DFT results

At the r2SCAN level, the (10-11) surface of Hf2GaC (P63/mmc) (ending in Hf over C) shows a work function of 3.55 eV.